formula  space group  system  method  cell volume per atom [Å³/atom]
AlBAs2  P-4m2  under biaxial strain of -2% in the (100) plane  WC  17.5
SrAg5Cd  I-4m2  -  AM05  20.2